First-principles data

glassy SiO_x at x = 1.5 (Si44O66 structural model), reaction Si-O + H2 → Si-H + H-O of one molecule with one Si-O bond, one Si–O–Si linkage of 147° picked for low TS energy, reacting bond 1.66 Å, with 2 O and 2 Si on the attacked Si and 2 Si on the leaving O; transition-state theory on r²SCAN+rVV10 (remark: not checked against measurements; the glass is a bond-switching model; no tunnelling or back reaction); log10 of the frequency factor in s⁻¹ at 25 °C, zero-point term included: 10.5; log10(k/s⁻¹) at 400 °C, with the molecule already next to the bond: -4.3; log10 per-bond rate (s⁻¹, equilibrated with 1 bar of gas, 400 °C): -7.2; log10 of the frequency factor in s⁻¹ at 400 °C, zero-point term included: 10.3; log10(k/s⁻¹) at 900 °C, with the molecule already next to the bond: 1.7; log10 per-bond rate (s⁻¹, equilibrated with 1 bar of gas, 900 °C): -1.3